Simulation summary

We ran HSE06 hybrid DFT on SrYCuSe3 (space group #63) (on the lattice of BaYCuSe3) and found that its calculated Eg is 1.99 eV.
When BeMgCd2Te4 (space group #111) (+1.6% biaxial strain in the (001) plane, other dimensions held) is calculated with HSE06 hybrid DFT, the calculated Eg is 2.22 eV.
When ordered ZnS0.5Te0.5 (space group #156) (+2% uniaxial strain along [11-20]) is calculated with GW (G0W0@HSE06), the calculated Eg is 1.69 eV. In experiments on unstrained ZnS0.5Te0.5 (alloy), the band gap is 2.36 eV.
When IrAgCu2 (space group #123) (at 10 GPa) is calculated with HISS, the calculated Eg is 0.00 eV.